Simulation summary

Formula	Functional	Ideal work of separation [J/m²]	Minimum distance across the interface d_min [Å]	Potential step due to the interface dipole [eV]
MgI₂ (01-11) [P-3m1]/Pr₂O₂Te (102) [I4/mmm]	r2SCAN+rVV10	0.556	1.92	0.129